r2SCAN predicts that Tl3AsTe3 [R3m] has a calculated smallest direct gap of 0.418 eV.